Computed values

Q: What does LDA give for SbNbS4 (No. 187) (-1% (0001) biaxial strain)?
A: The calculated band gap is 0.00 eV.